Simulation summary

HSE06 predicts that a random mixed crystal of Sn0.738Ge0.262O2 (P42/mnm) has a bandgap calculated with spin–orbit coupling (SOC) of 2.88 eV and a calculated band gap bowing parameter of 1.06 eV.